Calculated properties

compound & space group & theory & remark & magnetization M [μ_B/atom] \\
\hline
Ca2TiGeO6 & P21/c & r2SCAN meta-GGA & - & 0.00 \\
hexagonal GST-225 & P-3m1 & vdW-DF3-opt2 & - & 0.00 \\
Nb₂FeCo & C2/m & r2SCAN meta-GGA & - & 0.30 \\
VWFe₆ & P-6m2 & r2SCAN meta-GGA & - & 1.36 \\
ScAgSb₂ & P4/nmm & r2SCAN+rVV10 & - & 0.00 \\
MnV₁₁N₆H₂ & Pm & r2SCAN meta-GGA & - & 0.16 \\
Th₂TaOs₅B₂O₂ & I4/mmm & r2SCAN meta-GGA & the magnetic order is undecided & 0.04 \\
ordered SrMg₁.₅Zn₀.₅P₂ & Pm & LAK & - & 0.00 \\
CuInSnGeAs₄ & Pc & r2SCAN meta-GGA & - & 0.00 \\
Ta₂MoC₂ & P4/nmm & r2SCAN meta-GGA & - & 0.00 \\
Te₂Se₄ & C2/m & r2SCAN+rVV10 & - & 0.00 \\
Ge₅C₂F₂ & P-1 & r2SCAN+rVV10 & - & 0.00 \\